We ran r²SCAN on LiSm2YTe5 (No. 13) and found that its volume is 33.6 Å³ per atom. We ran r²SCAN on Ba2SrFeN3 (No. 2) and found that its calculated least direct gap is 0.15 eV. We ran r²SCAN on GdCo (R-3m) (remark: not an altermagnet) and found that its spin polarisation of a current along its best direction is 0.00 %, its largest altermagnetic splitting is 0.00 eV and its mean altermagnetic splitting is 0.000 eV. When CaScTe2 (No. 194) is calculated with r2SCAN+rVV10, the bulk modulus is 51 GPa. We ran r2SCAN+rVV10 on LiGeSe (P-3m1) and found that its density is 3.97 g/cm³, its energy above competing phases is 72 meV/atom, its cohesive energy is 3.54 eV/atom and its states at Fermi level is 0.02 per eV per atom. We ran r²SCAN on Cs2RuH8 (No. 15) and found that its density is 3.66 g/cm³, its energy above competing phases is -57 meV/atom and its cohesive energy is 2.66 eV/atom. When GaNbO3 (C2/m) is calculated with r²SCAN, the net magnetic moment is 0.00 μB per atom. When Mn3Ag (No. 63) is calculated with r²SCAN, the formation energy is 0.08 eV per atom.